DFT results

r2SCAN+rVV10 and r2SCAN gives CdGaSbSe [R3m, No. 160] (remark: signs depend on the cell's orientation) an e15 coefficient of -0.01 C/m2, an e22 coefficient of -0.02 C/m2, an e31 coefficient of -0.02 C/m2 and an e33 coefficient of -0.08 C/m2.
DFT-r2SCAN gives CuSc5Se8 [F-43m, No. 216] (remark: signs depend on the cell's orientation) an e14 coefficient of 0.03 C/m2.